## SiGe₇ (space group No. 156)
GFN1-xTB (tight binding) results
average volume per atom: 24 Å³/atom

## ScLuO₃ (space group No. 156)
DFT-PBEsol results
average volume per atom: 12 Å³/atom

## Fe2AsCl, sheet, +0.8% uniaxial strain along a shortest lattice vector
PET-OMat-S (machine-learned potential) results
E_strain: 0.002 meV atom⁻¹
uniaxial membrane stress (negative in compression): 0.001 N/m

## SnSi₃ (space group No. 42), sheared by +3.6% between the [100] and [001] axes
GFN1-xTB (tight binding) results
E_strain: 2.581 meV atom⁻¹
τ: 0.907 GPa